rhombohedral Pb$_3$Se$_3$Sn$_2$Te$_2$ [R$\bar{3}$m, rhombohedral] by PET-MAD-S 1.6 (machine-learned potential) -> G$_{VRH}$ 22.41 GPa, VRH Young's modulus 57.43 GPa, C$_{11}$ 71.79 GPa, C$_{12}$ 23.93 GPa, C$_{13}$ 34.90 GPa, C$_{33}$ 63.41 GPa
tetragonal Cu$_4$Ni [I4/mmm, tetragonal] by PET-OMat-S (machine-learned potential) -> G$_{VRH}$ 57.27 GPa, VRH Young's modulus 153.0 GPa, C$_{11}$ 247.0 GPa, C$_{12}$ 78.79 GPa, C$_{13}$ 138.2 GPa, C$_{33}$ 191.1 GPa
BaMgTe2 [P4/mmm] by PET-OMAD-S (machine-learned potential) -> G$_{VRH}$ 19.10 GPa, VRH Young's modulus 49.29 GPa, C$_{11}$ 65.63 GPa, C$_{12}$ 38.20 GPa, C$_{13}$ 14.10 GPa, C$_{33}$ 88.12 GPa
orthorhombic Ag$_3$Al$_3$Ti$_2$ [Pmmm, orthorhombic] by MACE-MPA-0 (machine-learned potential) -> G$_{VRH}$ 53.80 GPa, VRH Young's modulus 137.9 GPa, Hill-averaged Poisson ratio 0.282, longitudinal sound velocity v$_l$ (polycrystalline) 5.313 km/s, polycrystalline transverse sound velocity 2.928 km/s, Debye temperature (elastic) 381.2 K
orthorhombic Ga$_4$Nb$_3$Ti [Pmm2, orthorhombic] by PET-OMat-S (machine-learned potential) -> G$_{VRH}$ 62.47 GPa, VRH Young's modulus 163.2 GPa, Hill-averaged Poisson ratio 0.306, longitudinal sound velocity v$_l$ (polycrystalline) 5.457 km/s, polycrystalline transverse sound velocity 2.883 km/s, Debye temperature (elastic) 375.2 K
TaWMoN3 [R3] by MACE-MPA-0 (machine-learned potential) -> G$_{VRH}$ 183.2 GPa, VRH Young's modulus 480.9 GPa, C$_{11}$ 655.4 GPa, C$_{12}$ 333.3 GPa, C$_{13}$ 268.3 GPa, C$_{33}$ 809.7 GPa
monoclinic PbS$_6$SnSr$_4$ [C2/m, monoclinic] by PET-MAD-S 1.6 (machine-learned potential) -> G$_{VRH}$ 32.31 GPa, VRH Young's modulus 80.54 GPa, Hill-averaged Poisson ratio 0.246, longitudinal sound velocity v$_l$ (polycrystalline) 4.651 km/s, polycrystalline transverse sound velocity 2.698 km/s, Debye temperature (elastic) 296.8 K
rhombohedral HfS$_6$Se$_2$Zr$_3$ [R$\bar{3}$m, rhombohedral] by MACE-MPA-0+D3(BJ) (machine-learned potential) -> G$_{VRH}$ 28.55 GPa, VRH Young's modulus 71.67 GPa, C$_{11}$ 83.37 GPa, C$_{12}$ 27.26 GPa, C$_{13}$ 29.43 GPa, C$_{33}$ 101.9 GPa
ZrTiFe7 [Cm] by MACE-MPA-0 (machine-learned potential) -> G$_{VRH}$ 60.61 GPa, VRH Young's modulus 161.0 GPa, Hill-averaged Poisson ratio 0.328, longitudinal sound velocity v$_l$ (polycrystalline) 5.678 km/s, polycrystalline transverse sound velocity 2.872 km/s, Debye temperature (elastic) 404.5 K
triclinic SSeSn$_4$Te$_6$Zn$_4$ [P$\bar{1}$, triclinic] by PET-MAD-S 1.6 (machine-learned potential) -> G$_{VRH}$ 21.63 GPa, VRH Young's modulus 54.70 GPa, Hill-averaged Poisson ratio 0.265, longitudinal sound velocity v$_l$ (polycrystalline) 3.293 km/s, polycrystalline transverse sound velocity 1.863 km/s, Debye temperature (elastic) 205.9 K
monoclinic Al$_3$GaHg$_2$Te$_8$ [C2, monoclinic] by PET-OMAD-S (machine-learned potential) -> G$_{VRH}$ 17.25 GPa, VRH Young's modulus 43.11 GPa, Hill-averaged Poisson ratio 0.249, longitudinal sound velocity v$_l$ (polycrystalline) 2.956 km/s, polycrystalline transverse sound velocity 1.708 km/s, Debye temperature (elastic) 178.7 K
Co6Pt2FeNi [Amm2] by PET-OMat-S (machine-learned potential) -> G$_{VRH}$ 70.51 GPa, VRH Young's modulus 179.7 GPa, Hill-averaged Poisson ratio 0.274, longitudinal sound velocity v$_l$ (polycrystalline) 4.377 km/s, polycrystalline transverse sound velocity 2.442 km/s, Debye temperature (elastic) 353.0 K